DFT-r2SCAN predicts that InSb (F-43m) at a substitutional Y doping level of 4.5×10²⁰ cm⁻³ (In-site dopant fraction x = 3.12%) (periodic array of neutral dopants, at the undoped r2SCAN+rVV10 lattice, site symmetry -43m) (remark: not checked against measurements) has an average Y nearest-neighbor distance of 2.957 Å, a distance of Y from the ideal lattice position of 0.00 Å and an average first-shell distance around the replaced atom in the undoped lattice of 2.824 Å.